## Ga2AlN2P in Imm2
MACE-MPA-0 (machine-learned potential) results
mean atomic volume: 14.0 Å³/atom

## Ba2PdCu in Amm2
MACE-MPA-0 (machine-learned potential) results
remark: without LO-TO splitting
top zone-centre optical mode: 126 1/cm

## intermetallic CaMgYZn in P4mm
DFT-PBEsol results
mean atomic volume: 25.5 Å³/atom

## MgSn4Se5 (magnesium tin selenide) in C2/m
hybrid DFT (HSE06) results
theoretical smallest direct gap: 0.516 eV

## intermetallic TiCu2 in P6/mmm
DFT (r2SCAN) results
remark: without LO-TO splitting
top zone-centre optical mode: 243 1/cm

## CrC in Fm-3m, -1.6% biaxial strain in the (110) plane
DFT (LDA) results
mean atomic volume: 7.9 Å³/atom

## Mg5ZnS2Se2Te2 in P1
DFT (r2SCAN) results
mean atomic volume: 26.5 Å³/atom

## ordered GaP0.2Sb0.8 in Imm2, same cell size and shape as In5PSb4
DFT (r2SCAN) results
mean nearest-neighbor separation: 2.710 Å
avg. NN distance at the Ga site (4 neighbors): 2.784 Å

## intermetallic BaAu in P63/mmc
SG4 results
bulk modulus B_0: 39 GPa

## ScYTa2O8 in P2
MACE-MPA-0+D3(BJ) (machine-learned potential) results
remark: without LO-TO splitting
top zone-centre optical mode: 805 1/cm

## Ca2LaNbO6 (calcium lanthanum niobium oxide) in R3, under biaxial strain of +2% in the (0001) plane
DFT (LDA) results
ΔE vs. the undeformed cell: 8.655 meV atom⁻¹
mean in-plane stress σ_∥ (positive = tensile): 5.089 GPa

## ceria (CeO2) in Fm-3m
DFT-PBEsol results
E_form: -3.50 eV atom⁻¹
measured: formation enthalpy = -1088.7 kJ/mol (298 K)